First-principles data

(101) surface of α-cristobalite SiO₂ with 4.9 Q³ silanols/nm², band of the bend of OH bonded to Hf and Si (the higher in wavenumber of 2 such; one mode per cell) at the reacting site after the step B-O-H* + Hf(NMe2)4 → B-O-Hf(NMe2)3* + HNMe2 (earlier: BCl3 binds at O-H and loses Cl as HCl, then H2O replaces the grafted group's Cl with OH, releasing HCl (twice)), 1.6 nm² cell by r2SCAN+rVV10 (remark: not checked against measurements; the product may have lower forms) => infrared intensity (per cell, field normal to the surface) 36 km/mol